DFT results

* SrGa5 in P6/mmm, (10-10) surface, 11.8 Å film: r2SCAN+SOC electron work function 4.12 eV
* CrIr in P-6m2, (11-20) surface, 12.0 Å film: DFT-LDA electron work function 4.98 eV
* Y3Ir in Pnma, (100) surface, 10.7 Å film: TM electron work function 3.17 eV
* ZnRhRuTi in P4mm, (110) surface, t_film = 6.5 Å: HSE06 hybrid DFT electron work function 4.60 eV